Q: What does PBE give for a neutral missing germanium atom (VGe) (site 6 of 6) in monoclinic Ge6Si in No. 12 (56-site supercell, μ_Si at the Si-rich limit) (remark: doubtful)?
A: The formation energy E_f is 2.10 eV.